{"compound": "monoclinic hafnium dioxide", "space_group": "P21/c", "system": "In substituting for Hf next to H in an interstitial position, charge -1, spin 1/2, about C1 symmetry, nucleus: In with 7 O at 2.09 to 2.37 Å, part of the defect, 4.22 Å from the atom with the most spin", "method": "HSE06", "remark": "this charge is never the stable one", "quadrupolar coupling constant CQ of ¹¹⁵In [MHz]": 132, "η": 0.13, "Voronoi atomic spin population ρ [electrons]": 0.000}
{"compound": "a-SiO2 with OH:Si = 1:6 (Si36O75H6 cell)", "system": "reaction Si-OH + HBr → Si-Br + H2O of one molecule with one Si-OH bond, scissile bond 1.61 Å, one site picked for a low-lying TS, Si reaction center bound to 4 O, departing O bound to 1 H and 1 Si at 125° from the scissile bond", "method": "rev-vdW-DF2 on r²SCAN+rVV10 geometries", "remark": "not checked against measurements; the glass is a bond-switching model", "reactant complex energy with respect to the isolated molecule and the empty glass [eV]": -0.09}
{"compound": "the gas-phase dissociative electron attachment e⁻ + Mn(OH)(hfac) → Mn(hfac) + OH⁻", "system": "hfac: hexafluoroacetylacetonato", "method": "PBE0-D3(BJ)//ωB97X-D3(BJ)", "remark": "not checked against measurements", "minimum energy thermochemically required for the reaction at 0 K [eV]": 2.61}
{"compound": "α-aluminium oxide", "space_group": "R-3c", "system": "La substituting for Al, uncharged defect, lanthanum relaxed away from the ideal site", "method": "PBEsol (partly with r²SCAN force constants) + T-matrix", "remark": "not checked against measurements", "lowest phonon resonance frequency (sharp or broad resonance) in the scattering phase shifts [THz]": 3.4}